crystal  space group  case  theory  remark  lowest optical phonon at the zone centre (negative if imaginary) [cm⁻¹]
hexagonal VB2  -  -1.6% uniaxial strain along [1-100]  PBEsol  -  477.1
zirconium iron antimonide Zr3Fe4Sb2  P-62m, no. 189  -  MACE-MPA-0 (machine-learned potential)  -  78.02
scandium yttrium nitride Sc2YN3  P-3m1, no. 164  -  PBEsol  -  152.5
lead cadmium telluride PbCdTe2  Pmn2_1, no. 31  -  PBEsol  -  23.42
InYB2N4  Cm, no. 8  at 10 GPa  PBE  -  29.90
KBiO2  R-3m  -  MACE-MPA-0 (machine-learned potential)  -  -74.95
hexagonal close-packed Ni  -  -  EAM (force field)  -  140.4
ordered Mg0.5Zn0.5Se  R3m, no. 160  -  MACE-MPA-0 (machine-learned potential)  -  52.54
Mo2W2S5Se3  P3m1, no. 156  +3.6% biaxial strain in the (0001) plane, other dimensions held  r²SCAN+D3(BJ)  -  15.37
palladium gold indium silicide Pd2Au3In2Si3  P2/m, no. 10  -  PET-OMat-S (machine-learned potential)  -  -40.79
alpha-Mg3Bi2  P-3m1  -  PBEsol  -  52.58
cobalt zirconium platinum germanide Co6ZrPtGe5  P-6m2, no. 187  -  PET-OMat-S (machine-learned potential)  -  -95.18
Cu2SbBr  R-3m, no. 166  -  PET-OMat-S (machine-learned potential)  -  -50.01
Sb2STe2  -  2D sheet, +2.25% biaxial strain in its plane  SevenNet-l3i5 (machine-learned potential)  -  11.12
GeSe  -  2D sheet  PET-OMat-S (machine-learned potential)  doubtful: it relaxed to a cell whose proportions differ from the given one's by over 8%  22.94
ordered W0.5Mo0.5  Cmme, no. 67  -0.8% biaxial strain in the (001) plane  PBEsol  -  103.2